Computed values

PBEsol predicts that the (110) surface of Ta2MoPd [P4/mmm] (4.6 Å film) has a surface energy of 2.38 J m⁻².